## bare Ir(111), reaction Ru(tmm)(CO)3 → C7H5O3Ru* + H* (by C-H scission; Ru(tmm)(CO)3 = tricarbonyl(trimethylenemethane)ruthenium) at a full inhibitor layer of (dimethylamino)trimethylsilane (bound by SiMe3(NMe2) → SiC5H14N* + ½ H2; 1.9 per nm²), less one molecule per cell,, 1.59 nm² cell
r²SCAN+rVV10 results
remark: other bonds change too
Bader atomic charge of the Ir atom taking part in the reaction, at the transition state: 0.04 e
Bader atomic charge of the C atom taking part in the reaction, at the transition state: -0.23 e
Bader atomic charge of the H atom taking part in the reaction, at the transition state: 0.01 e